Computed values

We ran r2SCAN+rVV10 on LaAgSn2Se4 [P2/m] and found that its main component V_zz of the EFG tensor at Ag is 1.99 ×10²¹ V/m², its electric field gradient asymmetry η at the silver nucleus is 0.14, its main component V_zz of the EFG tensor at La is -3.66 ×10²¹ V/m², its electric field gradient asymmetry η at the lanthanum nucleus is 0.61, its La quadrupolar coupling magnitude is 18.2 MHz and its max. NQR freq. (La) is 3.75 MHz.
When CaYPdPt [Amm2] is calculated with r2SCAN, the main component V_zz of the EFG tensor at Ca is -0.88 ×10²¹ V/m², the electric field gradient asymmetry η at the calcium nucleus is 0.36, the Ca quadrupolar coupling magnitude is 0.871 MHz, the max. NQR freq. (Ca) is 0.184 MHz, the main component V_zz of the EFG tensor at Y is 3.79 ×10²¹ V/m² and the electric field gradient asymmetry η at the yttrium nucleus is 0.62.
We ran r2SCAN on Fe6Zn2CN [C2/m] and found that its main component V_zz of the EFG tensor at N is 0.55 ×10²¹ V/m², its electric field gradient asymmetry η at the nitrogen nucleus is 0.33, its N quadrupolar coupling magnitude is 0.270 MHz and its max. NQR freq. (N) is 0.225 MHz.
When SrLa3Cr4O12 [Cm] is calculated with r2SCAN+U, the main component V_zz of the EFG tensor at Sr is -3.80 ×10²¹ V/m², the electric field gradient asymmetry η at the strontium nucleus is 0.07, the Sr quadrupolar coupling magnitude is 28.0 MHz and the max. NQR freq. (Sr) is 4.67 MHz.
We ran r2SCAN on Gd2Te4SO14 [P-1] and found that its main component V_zz of the EFG tensor at S is -1.39 ×10²¹ V/m², its electric field gradient asymmetry η at the sulfur nucleus is 0.64, its S quadrupolar coupling magnitude is 2.33 MHz and its max. NQR freq. (S) is 1.24 MHz.
We ran r2SCAN on SrHfSi2O7 [C2] and found that its main component V_zz of the EFG tensor at Sr is 12.9 ×10²¹ V/m², its electric field gradient asymmetry η at the strontium nucleus is 0.61, its Sr quadrupolar coupling magnitude is 94.8 MHz, its max. NQR freq. (Sr) is 15.3 MHz, its main component V_zz of the EFG tensor at Hf is -15.0 ×10²¹ V/m² and its electric field gradient asymmetry η at the hafnium nucleus is 0.39.
When ZrNb3 [Immm] is calculated with r2SCAN, the main component V_zz of the EFG tensor at Zr is -2.08 ×10²¹ V/m², the electric field gradient asymmetry η at the zirconium nucleus is 0.64, the Zr quadrupolar coupling magnitude is 8.86 MHz and the max. NQR freq. (Zr) is 2.49 MHz.
When Cs3K3HgF8 [R-3m] is calculated with r2SCAN, the main component V_zz of the EFG tensor at Cs is -12.8 ×10²¹ V/m², the electric field gradient asymmetry η at the cesium nucleus is 0.34, the Cs quadrupolar coupling magnitude is 1.06 MHz, the max. NQR freq. (Cs) is 0.225 MHz, the main component V_zz of the EFG tensor at K is 2.26 ×10²¹ V/m² and the electric field gradient asymmetry η at the potassium nucleus is 0.37.
We ran r2SCAN+rVV10 on KIn3Cl6 [P21/c] and found that its main component V_zz of the EFG tensor at K is 1.32 ×10²¹ V/m², its electric field gradient asymmetry η at the potassium nucleus is 0.59, its K quadrupolar coupling magnitude is 1.92 MHz and its max. NQR freq. (K) is 1.01 MHz.
We ran r2SCAN on Sr3Ga3Al [C2/m] and found that its main component V_zz of the EFG tensor at Al is -0.43 ×10²¹ V/m², its electric field gradient asymmetry η at the aluminum nucleus is 0.63, its Al quadrupolar coupling magnitude is 1.51 MHz and its max. NQR freq. (Al) is 0.426 MHz.
We ran r2SCAN+U on RbNpF6 [R-3] and found that its main component V_zz of the EFG tensor at Rb is 4.57 ×10²¹ V/m², its electric field gradient asymmetry η at the rubidium nucleus is 0.12, its Rb quadrupolar coupling magnitude is 14.8 MHz, its max. NQR freq. (Rb) is 7.40 MHz, its main component V_zz of the EFG tensor at F is 5.24 ×10²¹ V/m² and its electric field gradient asymmetry η at the fluorine nucleus is 0.08.
When CuCrZrS4 [P2/m] is calculated with r2SCAN, the main component V_zz of the EFG tensor at Cu is 0.77 ×10²¹ V/m², the electric field gradient asymmetry η at the copper nucleus is 0.35, the Cu quadrupolar coupling magnitude is 4.10 MHz, the max. NQR freq. (Cu) is 2.09 MHz, the main component V_zz of the EFG tensor at Cr is -1.31 ×10²¹ V/m² and the electric field gradient asymmetry η at the chromium nucleus is 0.81.